formula  symmetry  case  theory  remark  result  observed
In₂AlN₃  P-3m1, #164  uniaxially strained by -2.4% along [0001]  revPBE  -  harmonic average of the effective mass of holes over crystal directions 0.675 mₑ  -
NaNCO  R3m, #160  -  GGA-PBEsol  -  harmonic average of the effective mass of holes over crystal directions 2.442 mₑ; elastic modulus C11 35.15 GPa; elastic modulus C12 13.13 GPa; elastic modulus C13 20.41 GPa; elastic modulus C33 90.83 GPa  -
germanium carbide  R-3m, #166  +2.4% [0001] uniaxial strain, lateral dimensions fixed  GLLB-SC  -  harmonic average of the effective mass of holes over crystal directions 0.278 mₑ  -
CuPt-type In₀.₅Ga₀.₅P  -  -  DFT-LDA  -  harmonic average of the effective mass of holes over crystal directions 0.147 mₑ  -
ilmenite-type magnesium metagermanate  -  -  r2SCAN meta-GGA  -  harmonic average of the effective mass of holes over crystal directions 1.931 mₑ  -
antifluorite Rb2S  Fm-3m  +0.75% uniaxial strain along [001]  rSCAN  doubtful  harmonic average of the effective mass of holes over crystal directions 2.755 mₑ  -
silver gallium ditelluride  I-42d, #122  -  r2SCAN+rVV10  -  harmonic average of the effective mass of holes over crystal directions 0.154 mₑ  -
cubic BAs  F-43m  +3% biaxial strain in the (001) plane  GGA-PBE  -  harmonic average of the effective mass of holes over crystal directions 0.211 mₑ; elastic strain energy 21.19 meV per atom; average in-plane stress (tensile positive) 8.069 GPa  -
InBPSb  P3m1  -  DFT-LDA  doubtful: the gap is so narrow that the bands may be inverted  harmonic average of the effective mass of holes over crystal directions 0.199 mₑ  -
CsCl-type caesium bromide  -  at 4 GPa  PBEsol+D3  -  harmonic average of the effective mass of holes over crystal directions 0.787 mₑ  -
Ba₃PbSe₄  Pm-3m, #221  -  GGA-PBE  doubtful  harmonic average of the effective mass of holes over crystal directions 0.553 mₑ; highest zone-center phonon frequency of the computed cell 124.6 1/cm  -
niningerite (magnesium sulphide)  -  ε_biax = -1% in the (001) plane  MS2  -  harmonic average of the effective mass of holes over crystal directions 0.532 mₑ; elastic strain energy 2.235 meV per atom; average in-plane stress (tensile positive) -1.879 GPa  -
3C-gallium(III) phosphide  -  ε_biax = -1.5% in the (001) plane  GGA-PBEsol  -  harmonic average of the effective mass of holes over crystal directions 0.211 mₑ; elastic strain energy 4.350 meV per atom; average in-plane stress (tensile positive) -2.244 GPa  unstrained GaP (F-43m): hole mass 0.5 m_e (mean value)
YScAl₂N₄  R-3m, #166  -  GGA-PBE  -  harmonic average of the effective mass of holes over crystal directions 0.454 mₑ  -
antifluorite dipotassium sulfide  -  -  DFT-LDA  doubtful  harmonic average of the effective mass of holes over crystal directions 2.743 mₑ  -
C  Fd-3m  +1.6% uniaxial strain along [001], other dimensions held  GLLB-SC  -  harmonic average of the effective mass of holes over crystal directions 0.336 mₑ  C (diamond, Fd-3m): hole mass 1.1 m_e (single crystal, 1e+16 carriers per cm³, 300 K, type IIb, p-type, optical)
RbLuS₂  R-3m, #166  using the KLuS₂ cell parameters  r2SCAN meta-GGA  -  harmonic average of the effective mass of holes over crystal directions 0.510 mₑ  -
wurtzite boron nitride  -  -  SCAN  -  harmonic average of the effective mass of holes over crystal directions 0.664 mₑ  -
zinc-blende aluminium phosphide  F-43m, #216  -  WC  -  harmonic average of the effective mass of holes over crystal directions 0.344 mₑ  -
HgGa2Te4  I-4  on the lattice of HgIn2Te4  GGA-PBEsol  -  harmonic average of the effective mass of holes over crystal directions 0.154 mₑ  -
zinc-blende ZnS  F-43m, #216  ε_biax = +1.6% in the (001) plane  GGA-PBEsol  -  harmonic average of the effective mass of holes over crystal directions 0.350 mₑ; Hill-averaged shear modulus GH 34.43 GPa; polycrystalline Young's modulus (Hill) 89.69 GPa; elastic strain energy 2.222 meV per atom; Poisson's ratio (Voigt–Reuss–Hill average) 0.303  unstrained ZnS (F-43m): Young's modulus 74.5 GPa (Cleartran grade); unstrained ZnS (cubic, F-43m): shear modulus 33 GPa (293 K, polycrystal average from single-crystal data); unstrained ZnS (sphalerite, F-43m): Poisson's ratio 0.29 (CVD material); unstrained ZnS (zincblende, F-43m): hole mass 0.59 m_e (300 K)
KYS₂  R-3m, #166  -  WC  -  harmonic average of the effective mass of holes over crystal directions 0.541 mₑ  -
calcite (calcium carbonate)  -  at 5 GPa  r2SCAN meta-GGA  -  harmonic average of the effective mass of holes over crystal directions 2.522 mₑ  -
ordered Mg₀.₅Zn₀.₅O  P4/mmm, #123  +3% shear, axes [001] and [100]  GGA-PBE  doubtful  harmonic average of the effective mass of holes over crystal directions 0.759 mₑ  -
Al₃PAs₂  P3m1, #156  -  GGA-PBEsol  -  harmonic average of the effective mass of holes over crystal directions 0.274 mₑ; Hill-averaged shear modulus GH 41.26 GPa; polycrystalline Young's modulus (Hill) 105.0 GPa; elastic modulus C11 139.9 GPa; elastic modulus C12 49.67 GPa  -
MgZn₂O₃  I4/mmm, #139  -  DFT-LDA  -  harmonic average of the effective mass of holes over crystal directions 0.807 mₑ  -
wurtzite CdSe  P63mc  at 3 GPa  GGA-PBEsol  -  harmonic average of the effective mass of holes over crystal directions 0.179 mₑ  CdSe (P63mc) at ambient pressure: hole mass 0.6 m_e (density-of-states)
TiSiC₂  P-4m2, #115  ε_biax = +1% in the (110) plane  GGA-PBEsol  -  harmonic average of the effective mass of holes over crystal directions 1.157 mₑ; Hill-averaged shear modulus GH 55.12 GPa; polycrystalline Young's modulus (Hill) 150.4 GPa; elastic strain energy 1.157 meV per atom; average in-plane stress (tensile positive) 1.651 GPa  -
YGaN₂  P3m1, #156  ε_biax = -2% in the (0001) plane  GGA-PBEsol  -  harmonic average of the effective mass of holes over crystal directions 1.963 mₑ; Hill-averaged shear modulus GH 33.32 GPa; polycrystalline Young's modulus (Hill) 92.58 GPa; elastic modulus C11 203.8 GPa; elastic modulus C12 95.64 GPa  -
zinc-blende boron monophosphide  F-43m, #216  +2.4% [001] uniaxial strain, lateral dimensions fixed  PBE+D3(BJ)  -  harmonic average of the effective mass of holes over crystal directions 0.280 mₑ; elastic strain energy 7.086 meV per atom; σ (uniaxial, tension positive) 8.256 GPa  -
2H-SnS2  P-3m1  -0.75% biaxial strain in the (0001) plane  PBE+D3(BJ)  doubtful  harmonic average of the effective mass of holes over crystal directions 0.944 mₑ  -
BAlP₂  P-4m2, #115  -  GGA-PBEsol  -  harmonic average of the effective mass of holes over crystal directions 0.313 mₑ; Hill-averaged shear modulus GH 74.47 GPa; polycrystalline Young's modulus (Hill) 183.9 GPa; elastic modulus C11 223.8 GPa; elastic modulus C12 32.45 GPa  -